{"formula": "ordered ZnSe0.5S0.5", "sg": "P-42c, No. 112", "xc": "a photovoltaic cell's simulation (drift-diffusion, with HSE06's gap and AMSET on r2SCAN's bands)", "laser power converter efficiency at a wavelength of 405 nm [%]": 65.8, "FF under 405 nm laser irradiation [%]": 87, "short-circuit responsivity under a 405 nm laser [mA/W]": 324, "open-circuit voltage under 405 nm laser illumination [V]": 2.32}
{"formula": "SnHgLi2Te4", "sg": "Pmn2_1, No. 31", "xc": "r2SCAN+rVV10", "V/N [Å³ per atom]": 33}
{"formula": "Mo3Fe4O15", "sg": "R3, No. 146", "xc": "r2SCAN+U", "modulus of elasticity in shear [GPa]": 15, "modulus of elasticity in tension [GPa]": 41}
{"formula": "Na3SrCrW2ReO12", "sg": "P2/c", "xc": "r2SCAN+U", "formation energy [eV atom⁻¹]": -2.3}